Simulation summary

PbHfGe2O8 (No. 10) by PBEsol → formation energy -1.89 eV per atom
scandium manganese silicide (ScMn2Si2) (No. 139) by r2SCAN (remark: doubtful) → bulk modulus 130 GPa